BaPbGe2O6 in Fm-3m
functional: HSE12
mean atomic volume: 11.5 Å^3/atom

CdPtAl5 in No. 123
functional: HSE06 hybrid DFT
remark: doubtful: it includes the strain energy of another functional's geometry
formation enthalpy: -0.28 eV per atom